Calculated properties

The reaction Mo(CO)6 → Mo(CO)5* + CO on non-crystalline SiO<sub>2</sub> with an areal fluorine density of 4.1 atoms nm⁻² (1.45 nm² surface unit cell, gas-phase pressure of 10 Pa) was studied in transition-state theory on optB88-vdW//r2SCAN+rVV10 (remark: r2SCAN+rVV10 missed its lab check on sticking probabilities; one patch of a glass that a learned potential made; the saddle may be that of another motion; the slab has a lower form), where its log10 of the net rate per site in s⁻¹ at 150 °C, for this reaction in the absence of competing ones equals -8.7, its log10 of the net rate per site in s⁻¹ at 250 °C, for this reaction in the absence of competing ones equals -6.8, its log10 of the net rate per site in s⁻¹ at 350 °C, for this reaction in the absence of competing ones equals -5.5 and its log10 of the net rate per site in s⁻¹ at 450 °C, for this reaction in the absence of competing ones equals -4.6.